First-principles data

Formula, Method, Remark, "Radius of the largest interstitial hole, to the nearest nucleus [Å]"
the (31-41) twin boundary in hcp Hf, DFT-r2SCAN, -, 2.25
(505̄3) twin boundary of WC-structured TaN, DFT-r2SCAN, a lower structure may exist, 2.43